When a (11$\bar{2}$0)-oriented PbMgSSe surface in R3m (slab thickness = 8.1 Å) is calculated with DFT-PBEsol (remark: doubtful: it includes the strain energy of another functional's geometry), the surface energy is 0.54 J/m2. We ran DFT-PBEsol on Ru$_{5}$CoLu$_{2}$B$_{4}$ in Cmmm and found that its density of states within about 0.4 eV of the Fermi level is 0.643 states/eV per atom and its energy of mixing from LuCo3B2 and LuRu3B2 in the P6/mmm structure is 14.86 meV/atom.